At the LDA level, LaYAl2O6 (P4/mmm) (1 + 1 superlattice) shows a mean atomic volume of 10.1 A^3/atom.